Calculated properties

1. ordered Zr₀.₅Ti₀.₅N (I4₁/amd, no. 141), neutral titanium antisite on the zirconium site, 32-atom host supercell: HSE03 electronic density of states near the Fermi level (within about 0.4 eV) 0.374 states/eV per atom
2. IrRhCoCu (112̄0) (P3m1, no. 156), thickness t = 6.6 Å: DFT-PBEsol net magnetization 0.69 μB/atom